DFT results

RPBE//rev-vdW-DF2 predicts that the reaction SiH4* + F* → SiH3* + HF* on W(110) (remark: not checked against measurements) has an energy change of the surface reaction, each species adsorbed on its own of 1.08 eV. HSE06 on r2SCAN geometries gives an O atom (bonded to 2 In and 2 Zn; 2.41 Å from the defect) at interstitial H (charge -1; as H on metal; nearest metals Zn at 1.7 Å, Zn at 1.7 Å, Zn at 1.8 Å, Zn at 2.8 Å and In at 3.2 Å) in amorphous indium zinc oxide with an atomic In:Zn ratio of 1:2 (remark: such values missed their lab check; a learned potential made the glass; it may ionize in a larger cell; usually not the lowest form at this charge) a ¹⁷O quadrupole coupling constant (C_Q) of 2.70 MHz. r2SCAN with semicore states gives an In atom (bonded to 4 O at 2.00 to 2.10 Å) in a-In–Ga–Zn–O with cation ratio In:Ga:Zn = 2:2:1 (defect-free, quenched sample 4) (remark: such values missed their lab check, which had only other elements; a learned potential made the glass) a ¹¹⁵In quadrupolar coupling constant C_Q of -360 MHz. DFT (r2SCAN) predicts that an O atom (bonded to 1 In and 2 Ga; 3.53 Å from the defect) at interstitial H (charge +1; as a hydroxyl; nearest metals Zn at 2.4 Å, In at 2.6 Å, In at 2.7 Å, Zn at 2.9 Å and Zn at 3.0 Å) in amorphous InGaZnO4 (cooled at 3 K/ps) (remark: such values missed their lab check; a learned potential made the glass) has a ¹⁷O quadrupole coupling constant (C_Q) of 4.32 MHz and a quadrupolar asymmetry parameter η_Q of 0.32. HSE06 ΔSCF on r2SCAN+rVV10 geometries gives a surface F atom (bonded to Al, and to Al of the adsorbate; 0.1 Å below the adsorbate-free surface's top heavy atom; one of 2 alike) beside reacted AlMe2Cl (split into C2H6Al (on Al and F) and Cl (on Al)) on AlN(0001), with three F for every four top Al atoms (coverage 1.00 per nm²) (remark: its lab check passed, but had no case like this; the slab has an unscreened polarization field; the slab's own field lowers the top's lines by roughly 0.55 eV against the substrate's; other products may be lower) a F 1s binding energy (referenced to the vacuum level of the adsorbate-free surface, calibrated to one measured line) of 693.46 eV. hybrid DFT (HSE06) predicts that C on O's site next to C on O's site in beta-Ga2O3 (C2/m) (in its lowest form at each charge) (remark: the supercell may bias an open shell's anisotropy; not checked against measurements) has a minimum eigenvalue of the elastic dipole tensor P(q = -1), electron chemical potential at the VBM (positive for a defect that expands the host) of 0.5 eV, an intermediate principal double-force moment of the defect (elastic dipole, positive = expansive), charge -1, Fermi level at the top of the valence band of 12.1 eV and a maximum eigenvalue of the elastic dipole tensor P_ij for q = -1 and E_F = E_VBM (positive = expansive) of 12.9 eV. RPBE//r2SCAN+rVV10 predicts that the etch step (*N)2SiF2 + H(g) → (*N)SiF2• + *NH (H• breaking the Si-N back bond, from the N side; once the site has reacted with 1 HF; the site also has a dative bond to *NH2) on β-Si₃N₄ (0001) slab with 6.0 surface NH₂ and 6.0 surface NH per square nanometer (1.50 nm² cell) (remark: not checked against measurements) has an adsorption energy before reaction (negative if bound) of 0.22 eV and an energy of reaction at the most stable site found, referenced to the separated reactants of -0.69 eV. ωB97X-D3(BJ) predicts that the exit-channel complex of the gas-phase MoCl₅ + SiH(NH₂)₃ → MoHCl₄ + SiCl(NH₂)₃ reaction (doublet; second reactant: a molecular model of a hydride on nitride; surface modeled: silicon nitride) has a Si–Cl separation for the bond created by the reaction of 2.05 Å and a Mayer bond order (MBO) of the Si–Cl bond created during the reaction of 1.17.